First-principles data

* KBaP in F-43m, cubic: DFT-PBEsol Poisson's ratio (Hill) 0.299, vL (polycrystal) 3.664 km s⁻¹, transverse acoustic velocity vT in polycrystalline form 1.962 km s⁻¹, θD from elastic constants 198.3 K